First-principles data

formula & system & theory & remark & min. E$_{seg}$, E(most stable segregation site) − E(most stable site in bulk Ru) [eV] \\
\hline
Si solute at the Σ7(0001) twist GB in hcp Ru & 0.75 solute atoms/nm² & DFT (PBEsol) & the same calculation in r2SCAN missed its lab check & -0.64 \\